r2SCAN+rVV10 gives tetragonal Sr2YPd3Sb4 (space group P-4m2, No. 115) a CIELAB lightness L* of 66, a CIELAB a* of 0.00, a b* value of -6 and a CIE 1976 a,b chroma of 6.

r2SCAN gives orthorhombic Sc3Ir (space group Pnma, No. 62) a CIELAB lightness L* of 75, a CIELAB a* of -1, a b* value of 9 and a CIE 1976 a,b chroma of 9.

r2SCAN predicts that tetragonal SrCa2RhIn (space group P4/mmm, No. 123) has a CIELAB lightness L* of 72, a CIELAB a* of -4, a b* value of 8 and a CIE 1976 a,b chroma of 9.

r2SCAN predicts that La2YPd2AgIn3 (space group Amm2) has a CIELAB lightness L* of 79, a CIELAB a* of -3, a b* value of 6 and a CIE 1976 a,b chroma of 6.

r2SCAN gives Pd7ZnAs2 (space group I4/mmm) a CIELAB lightness L* of 79, a CIELAB a* of 3, a b* value of 1 and a CIE 1976 a,b chroma of 4.

r2SCAN gives monoclinic Sr3Cu2Si4 (space group C2/m, No. 12) a CIELAB lightness L* of 68, a CIELAB a* of 1, a b* value of 4 and a CIE 1976 a,b chroma of 4.

r2SCAN predicts that cubic V6CrAl (space group Pm-3, No. 200) has a CIELAB lightness L* of 83, a CIELAB a* of 0.00, a b* value of 5 and a CIE 1976 a,b chroma of 5.

r2SCAN predicts that orthorhombic Hf2ZrIrN (space group Cmcm, No. 63) has a CIELAB lightness L* of 76, a CIELAB a* of -1, a b* value of 5 and a CIE 1976 a,b chroma of 5.

r2SCAN gives hexagonal Y2ZnC (space group P63/mmc, No. 194) a CIELAB lightness L* of 74, a CIELAB a* of -6, a b* value of 1 and a CIE 1976 a,b chroma of 6.

r2SCAN gives cubic MnRhCuGa (space group F-43m, No. 216) a CIELAB lightness L* of 77, a CIELAB a* of -2, a b* value of -1 and a CIE 1976 a,b chroma of 2.

r2SCAN gives ZrAgZn (space group P63/mmc) a CIELAB lightness L* of 85, a CIELAB a* of 1, a b* value of 3 and a CIE 1976 a,b chroma of 3.

r2SCAN predicts that orthorhombic V2CrSi (space group Ama2, No. 40) has a CIELAB lightness L* of 83, a CIELAB a* of 0.00, a b* value of 0.00 and a CIE 1976 a,b chroma of 0.00.

r2SCAN+rVV10 gives monoclinic NiZr2Se6 (space group C2/m, No. 12) a CIELAB lightness L* of 63, a CIELAB a* of -1, a b* value of 1 and a CIE 1976 a,b chroma of 1.

r2SCAN gives orthorhombic Pt5Au3 (space group Pmmm, No. 47) a CIELAB lightness L* of 86, a CIELAB a* of 1, a b* value of 6 and a CIE 1976 a,b chroma of 6.

r2SCAN predicts that tetragonal Ti2MoZn (space group P4/mmm, No. 123) has a CIELAB lightness L* of 81, a CIELAB a* of -1, a b* value of 0.00 and a CIE 1976 a,b chroma of 1.

r2SCAN predicts that Ni3Sn-type MoRh3 has a CIELAB lightness L* of 86, a CIELAB a* of 1, a b* value of -3 and a CIE 1976 a,b chroma of 3.

r2SCAN+rVV10 predicts that tetragonal Ba5SiAt4 (space group I4/m, No. 87) has a CIELAB lightness L* of 53, a CIELAB a* of 2, a b* value of 7 and a CIE 1976 a,b chroma of 7.

r2SCAN gives Ca2PtZn4Ga3 (space group P-4m2) a CIELAB lightness L* of 83, a CIELAB a* of -4, a b* value of 7 and a CIE 1976 a,b chroma of 8.

r2SCAN gives tetragonal Y2ScP3 (space group I4/mmm, No. 139) a CIELAB lightness L* of 68, a CIELAB a* of 1, a b* value of 2 and a CIE 1976 a,b chroma of 2.

r2SCAN gives orthorhombic Sc2PdAgGa4 (space group Amm2, No. 38) a CIELAB lightness L* of 79, a CIELAB a* of 0.00, a b* value of 3 and a CIE 1976 a,b chroma of 3.

r2SCAN predicts that trigonal ScZrCSe (space group P-3m1, No. 164) has a CIELAB lightness L* of 67, a CIELAB a* of 1, a b* value of 1 and a CIE 1976 a,b chroma of 1.

r2SCAN gives monoclinic Sc3Cu4Ga2 (space group C2/m, No. 12) a CIELAB lightness L* of 77, a CIELAB a* of 5, a b* value of 13 and a CIE 1976 a,b chroma of 14.

r2SCAN predicts that Mg4Ag2In3 (space group P-1) has a CIELAB lightness L* of 92, a CIELAB a* of -1, a b* value of -1 and a CIE 1976 a,b chroma of 2.

r2SCAN predicts that tetragonal SrPt3P (space group P4mm, No. 99) has a CIELAB lightness L* of 79, a CIELAB a* of -1, a b* value of 3 and a CIE 1976 a,b chroma of 3.